Task: estimate the LAK on r2SCAN geometries result for an O atom (bonded to 1 In, 1 Ga and 1 Zn; to 1 In, 1 Ga and 2 Zn without the defect; 3.26 Å from the defect) at an O vacancy (charge +2; the missing O was bonded to 1 In, 1 Ga and 2 Zn; nearest metals Zn at 1.5 Å, Ga at 2.3 Å, In at 2.4 Å, Ga at 3.2 Å and Zn at 3.3 Å) in InGaZnO4 in a low-density amorphous state at 5.53 g/cm³ (remark: such values missed their lab check; a learned potential made the glass).
Answer: quadrupole coupling C_Q of ¹⁷O 4.93 MHz

Q: What does r²SCAN give for an O atom (bonded to 3 In and 1 Zn at 2.09 to 2.24 Å) in a-In–Ga–Zn–O with cation ratio In:Ga:Zn = 2:3:1 (pristine, quenched model 7) (remark: such values missed their lab check; a learned potential made the glass)?
A: The quadrupole coupling C_Q of ¹⁷O is -3.89 MHz and the field-gradient asymmetry η is 0.35.

Task: estimate the LAK on r2SCAN geometries result for an O atom (bonded to 4 Zn; 3.22 Å from the defect) at interstitial H (charge +1; as a hydroxyl; nearest metals In at 2.5 Å, Zn at 2.5 Å, Zn at 2.6 Å, Zn at 2.8 Å and Zn at 2.8 Å) in a-InZnO (In:Zn = 1:5) (remark: such values missed their lab check; a learned potential made the glass; includes a lasting rearrangement of the glass).
Answer: quadrupole coupling C_Q of ¹⁷O -0.98 MHz

Q: What does r²SCAN give for an O atom (bonded to 3 Ga; 3.04 Å from the defect) at an O vacancy (charge 0; the missing O was bonded to 2 Ga and 1 Zn; nearest metals Ga at 1.5 Å, Ga at 1.5 Å, Zn at 2.0 Å, Ga at 2.9 Å and Zn at 3.5 Å) in amorphous In-Ga-Zn oxide (In:Ga:Zn = 1:3:2) (remark: such values missed their lab check; a learned potential made the glass)?
A: The quadrupole coupling C_Q of ¹⁷O is 5.89 MHz and the field-gradient asymmetry η is 0.40.

Q: What does r²SCAN give for an O atom (bonded to 2 Ga and 1 Zn; 3.42 Å from the defect) at interstitial H (charge -1; as a hydroxyl; nearest metals Zn at 2.3 Å, Zn at 2.4 Å, Zn at 2.5 Å, Ga at 2.5 Å and Zn at 2.7 Å) in amorphous Ga-Zn oxide (Ga:Zn = 1:5) (remark: such values missed their lab check; a learned potential made the glass; metals trap two of the electrons, and in HSE06 such forms are almost never as stable as charge +1; includes a lasting rearrangement of the glass)?
A: The quadrupole coupling C_Q of ¹⁷O is 5.76 MHz and the field-gradient asymmetry η is 0.13.

Q: What does r²SCAN give for an O atom (neighbours Ga at 1.87 Å (which has 5 O), Ga at 1.88 Å (5 O), In at 2.07 Å (6 O); 3.24 Å from the defect) at an O vacancy holding one H (charge +1; as H on metal; the missing O was bonded to 2 In and 1 Ga; nearest metals Ga at 1.9 Å, In at 2.7 Å, Ga at 3.0 Å, Ga at 3.2 Å and In at 3.2 Å) in a-InGaO (In:Ga = 1:2) (remark: such values missed their lab check; a learned potential made the glass)?
A: The quadrupole coupling C_Q of ¹⁷O is 4.34 MHz and the field-gradient asymmetry η is 0.38.

Task: estimate the HSE06 on r2SCAN geometries result for an O atom (bonded to 2 In and 1 Ga; 3.83 Å from the defect) at an O vacancy (charge +2; the missing O was bonded to 2 In and 1 Zn; nearest metals Zn at 1.9 Å, In at 1.9 Å, In at 2.3 Å, In at 3.1 Å and In at 3.2 Å) in amorphous In-Ga-Zn oxide (In:Ga:Zn = 4:1:1) (remark: such values missed their lab check; a learned potential made the glass).
Answer: quadrupole coupling C_Q of ¹⁷O 5.56 MHz

Task: estimate the HSE06 on r2SCAN geometries result for an O atom (bonded to 3 In and 1 Zn at 1.98 to 2.30 Å) in a-In–Ga–Zn–O with cation ratio In:Ga:Zn = 3:2:1 (pristine, quenched model 8) (remark: such values missed their lab check; a learned potential made the glass).
Answer: quadrupole coupling C_Q of ¹⁷O -1.25 MHz

Task: estimate the HSE06 on r2SCAN geometries result for an O atom (bonded to 1 In and 2 Ga at 1.82 to 2.04 Å) in a-InGaO (In:Ga = 2:1) (pristine, quenched model 7) (remark: such values missed their lab check; a learned potential made the glass).
Answer: quadrupole coupling C_Q of ¹⁷O 5.99 MHz

Task: estimate the r²SCAN result for an O atom (bonded to 1 In and 2 Ga; 2.47 Å from the defect) at an O vacancy (charge +2; the missing O was bonded to 1 In and 3 Ga; nearest metals Ga at 2.2 Å, Ga at 2.3 Å, Ga at 2.3 Å, In at 2.7 Å and Ga at 3.0 Å) in a-InGaO (In:Ga = 1:1) (remark: such values missed their lab check; a learned potential made the glass).
Answer: quadrupole coupling C_Q of ¹⁷O 4.35 MHz and field-gradient asymmetry η 0.66

Task: estimate the HSE06 on r2SCAN geometries result for an O atom (bonded to 3 In; 3.04 Å from the defect) at an O vacancy with one H 3.1 Å away (charge -1; as H on metal; the missing O was bonded to 4 In; the metals nearest to the vacant site are In at 1.7 Å, In at 1.9 Å, In at 2.2 Å, In at 3.1 Å and In at 3.7 Å) in amorphous In-Ga-Zn oxide (In:Ga:Zn = 10:1:1) (remark: such values missed their lab check; a learned potential made the glass; it may ionize in a larger cell; metals trap two of the electrons, and in HSE06 such forms are almost never as stable as charge +1).
Answer: quadrupole coupling C_Q of ¹⁷O -4.38 MHz

Task: estimate the r²SCAN result for an O atom (bonded to 2 In and 1 Ga at 1.87 to 2.15 Å) in amorphous In-Ga-Zn oxide (In:Ga:Zn = 2:1:3) (defect-free, quenched sample 5) (remark: such values missed their lab check; a learned potential made the glass).
Answer: quadrupole coupling C_Q of ¹⁷O 4.45 MHz and field-gradient asymmetry η 0.72

Q: What does LAK on r2SCAN geometries give for an O atom (bonded to 4 Ga; 3.25 Å from the defect) at an O vacancy holding two H (charge +2; as one H on metal and a hydroxyl; the missing O was bonded to 1 In and 2 Ga; nearest metals Ga at 1.8 Å, Ga at 1.9 Å, In at 2.3 Å, Ga at 3.1 Å and Ga at 3.3 Å) in amorphous In-Ga oxide (In:Ga = 1:5) (remark: such values missed their lab check; a learned potential made the glass)?
A: The quadrupole coupling C_Q of ¹⁷O is -2.96 MHz.

Q: What does HSE06 on r2SCAN geometries give for an O atom (bonded to 3 Ga and 1 Zn at 1.90 to 2.12 Å) in a-GaZnO (Ga:Zn = 1:1) (pristine, quenched model 4) (remark: such values missed their lab check; a learned potential made the glass)?
A: The quadrupole coupling C_Q of ¹⁷O is 3.16 MHz.

Task: estimate the LAK on r2SCAN geometries result for an O atom (bonded to 2 In, 1 Ga and 1 Zn; 3.91 Å from the defect) at an O vacancy holding two H (charge 0; as two H on metals; the missing O was bonded to 2 In and 1 Zn; nearest metals Zn at 2.0 Å, In at 2.1 Å, Zn at 2.9 Å, In at 3.1 Å and Zn at 3.4 Å) in amorphous In-Ga-Zn oxide (In:Ga:Zn = 2:1:2) (remark: such values missed their lab check; a learned potential made the glass; includes a lasting rearrangement of the glass).
Answer: quadrupole coupling C_Q of ¹⁷O -1.59 MHz

Task: estimate the r²SCAN result for an O atom (bonded to 3 Ga; 3.12 Å from the defect) at an O vacancy (charge 0; the missing O was bonded to 3 Ga and 1 Zn; nearest metals Ga at 1.6 Å, Ga at 1.8 Å, Ga at 2.1 Å, Zn at 2.7 Å and Ga at 3.5 Å) in a-GaZnO (Ga:Zn = 5:1) (remark: such values missed their lab check; a learned potential made the glass).
Answer: quadrupole coupling C_Q of ¹⁷O 5.36 MHz and field-gradient asymmetry η 0.16

Task: estimate the r²SCAN result for an O atom (bonded to 2 Ga; to 3 Ga without the defect; 3.10 Å from the defect) at interstitial H (charge -1; as H on metal; nearest metals Ga at 1.6 Å, Zn at 2.1 Å, Ga at 2.3 Å, Ga at 2.9 Å and Ga at 3.1 Å) in a-GaZnO (Ga:Zn = 2:1) (remark: such values missed their lab check; a learned potential made the glass; usually not the lowest form at this charge; includes a lasting rearrangement of the glass).
Answer: quadrupole coupling C_Q of ¹⁷O 5.24 MHz and field-gradient asymmetry η 0.88

Task: estimate the HSE06 on r2SCAN geometries result for an O atom (bonded to 3 In and 1 Zn at 2.08 to 2.29 Å) in a-In–Ga–Zn–O with cation ratio In:Ga:Zn = 5:1:3 (pristine, quenched model 5) (remark: such values missed their lab check; a learned potential made the glass).
Answer: quadrupole coupling C_Q of ¹⁷O 3.51 MHz

Q: What does LAK on r2SCAN geometries give for an O atom (bonded to 2 In and 2 Zn; 2.52 Å from the defect) at an O vacancy (charge +2; the missing O was bonded to 1 In and 4 Zn; nearest metals Zn at 2.0 Å, Zn at 2.1 Å, Zn at 2.3 Å, In at 2.4 Å and Zn at 3.0 Å) in amorphous In-Zn oxide (In:Zn = 1:3) (remark: such values missed their lab check; a learned potential made the glass; includes a lasting rearrangement of the glass)?
A: The quadrupole coupling C_Q of ¹⁷O is 2.66 MHz.

Task: estimate the HSE06 on r2SCAN geometries result for an O atom (bonded to 3 Ga; 2.62 Å from the defect) at an O vacancy holding one H (charge -1; as H on metal; the missing O was bonded to 3 Ga; nearest metals Ga at 1.5 Å, Ga at 1.7 Å, Ga at 2.0 Å, Ga at 3.1 Å and Ga at 3.3 Å) in amorphous Ga2O3 (remark: such values missed their lab check; a learned potential made the glass; metals trap two of the electrons).
Answer: quadrupole coupling C_Q of ¹⁷O 6.63 MHz

Task: estimate the HSE06 on r2SCAN geometries result for an O atom (bonded to 4 In; 3.12 Å from the defect) at interstitial H (charge -1; as a hydroxyl; nearest metals In at 2.5 Å, In at 2.7 Å, In at 2.8 Å, In at 2.9 Å and In at 2.9 Å) in amorphous form of In2O3 (remark: such values missed their lab check; a learned potential made the glass; it may ionize in a larger cell; metals trap two of the electrons, and in HSE06 such forms are almost never as stable as charge +1; includes a lasting rearrangement of the glass; the sign means little, as η is near 1).
Answer: quadrupole coupling C_Q of ¹⁷O 1.87 MHz

Task: estimate the HSE06 on r2SCAN geometries result for an O atom (bonded to 1 In and 3 Zn; 3.02 Å from the defect) at an O vacancy holding one H (charge -1; as H on metal; the missing O was bonded to 4 Zn; nearest metals Zn at 1.8 Å, Zn at 1.8 Å, Zn at 2.0 Å, Zn at 2.1 Å and Zn at 2.9 Å) in amorphous In-Zn oxide (In:Zn = 1:2) (remark: such values missed their lab check; a learned potential made the glass; it may ionize in a larger cell; metals trap two of the electrons, and in HSE06 such forms are almost never as stable as charge +1).
Answer: quadrupole coupling C_Q of ¹⁷O 1.33 MHz

Q: What does LAK on r2SCAN geometries give for an O atom (bonded to 1 Ga and 3 Zn; 2.73 Å from the defect) at an O vacancy holding two H (charge 0; as two H on metals; the missing O was bonded to 1 Ga and 3 Zn; nearest metals Zn at 2.0 Å, Ga at 2.2 Å, Zn at 2.3 Å, Zn at 2.3 Å and Ga at 3.3 Å) in a-GaZnO (Ga:Zn = 1:2) (remark: such values missed their lab check; a learned potential made the glass)?
A: The quadrupole coupling C_Q of ¹⁷O is 2.34 MHz.

Q: What does LAK on r2SCAN geometries give for an O atom (bonded to 4 In; 3.01 Å from the defect) at an O vacancy holding one H (charge -1; as H on metal; the missing O was bonded to 4 In; nearest metals In at 1.7 Å, In at 2.3 Å, In at 2.4 Å, In at 2.7 Å and In at 3.2 Å) in amorphous In-Ga oxide (In:Ga = 3:1) (remark: such values missed their lab check; a learned potential made the glass; it may ionize in a larger cell; metals trap two of the electrons, and in HSE06 such forms are almost never as stable as charge +1)?
A: The quadrupole coupling C_Q of ¹⁷O is 1.94 MHz.

Task: estimate the LAK on r2SCAN geometries result for an O atom (bonded to 3 In and 1 Zn; 3.96 Å from the defect) at interstitial H (charge -1; as H on metal; nearest metals In at 1.9 Å, In at 1.9 Å, In at 2.5 Å, In at 3.1 Å and In at 3.4 Å) in amorphous In-Zn oxide (In:Zn = 2:1) (remark: such values missed their lab check; a learned potential made the glass; the structure isn't a minimum in HSE06; usually not the lowest form at this charge; includes a lasting rearrangement of the glass; the sign means little, as η is near 1).
Answer: quadrupole coupling C_Q of ¹⁷O -1.44 MHz

Task: estimate the r²SCAN result for an O atom (bonded to 2 In and 1 Ga; 3.90 Å from the defect) at interstitial H (charge +1; as a hydroxyl; nearest metals Ga at 2.5 Å, Zn at 2.5 Å, Zn at 2.6 Å, In at 2.8 Å and Ga at 3.0 Å) in amorphous In-Ga-Zn oxide (In:Ga:Zn = 1:2:1) (remark: such values missed their lab check; a learned potential made the glass).
Answer: quadrupole coupling C_Q of ¹⁷O 5.31 MHz and field-gradient asymmetry η 0.37

Q: What does HSE06 on r2SCAN geometries give for an O atom (bonded to 4 In; 3.98 Å from the defect) at an O vacancy holding one H (charge +1; as H on metal; the missing O was bonded to 3 In; nearest metals In at 2.0 Å, In at 2.0 Å, In at 2.2 Å, Zn at 3.3 Å and In at 3.6 Å) in a-InZnO (In:Zn = 5:1) (remark: such values missed their lab check; a learned potential made the glass)?
A: The quadrupole coupling C_Q of ¹⁷O is -3.20 MHz.

Task: estimate the HSE06 on r2SCAN geometries result for an O atom (bonded to 1 In, 1 Ga and 2 Zn; 3.40 Å from the defect) at interstitial H (charge -1; as H on metal; nearest metals In at 1.8 Å, In at 1.9 Å, Zn at 2.7 Å, Zn at 3.0 Å and In at 3.2 Å) in a-In–Ga–Zn–O with cation ratio In:Ga:Zn = 2:1:1 (remark: such values missed their lab check; a learned potential made the glass; usually not the lowest form at this charge).
Answer: quadrupole coupling C_Q of ¹⁷O 3.81 MHz

Task: estimate the HSE06 on r2SCAN geometries result for an O atom (bonded to 3 In and 1 Zn; 2.84 Å from the defect) at interstitial H (charge -1; as H on metal; nearest metals Zn at 1.6 Å, Zn at 1.6 Å, In at 2.9 Å, In at 2.9 Å and In at 3.2 Å) in a-InZnO (In:Zn = 1:1) (remark: such values missed their lab check; a learned potential made the glass; usually not the lowest form at this charge; includes a lasting rearrangement of the glass).
Answer: quadrupole coupling C_Q of ¹⁷O -3.62 MHz

Q: What does LAK on r2SCAN geometries give for an O atom (bonded to 2 In and 1 Zn; 2.81 Å from the defect) at an O vacancy with one H 2.8 Å away (charge -1; as H on metal; the missing O was bonded to 3 In; the metals nearest to the vacant site are In at 1.9 Å, In at 2.0 Å, In at 2.5 Å, In at 3.1 Å and In at 3.2 Å) in a-In–Ga–Zn–O with cation ratio In:Ga:Zn = 4:2:3 (remark: such values missed their lab check; a learned potential made the glass; metals trap two of the electrons, and in HSE06 such forms are almost never as stable as charge +1)?
A: The quadrupole coupling C_Q of ¹⁷O is 4.68 MHz.

Q: What does LAK on r2SCAN geometries give for an O atom (bonded to 3 In and 1 Zn; 2.87 Å from the defect) at an O vacancy (charge +2; the missing O was bonded to 3 In and 1 Zn; nearest metals In at 2.5 Å, In at 2.6 Å, Zn at 2.7 Å, In at 2.9 Å and In at 3.4 Å) in a-In–Ga–Zn–O with cation ratio In:Ga:Zn = 3:1:1 (remark: such values missed their lab check; a learned potential made the glass)?
A: The quadrupole coupling C_Q of ¹⁷O is 1.39 MHz.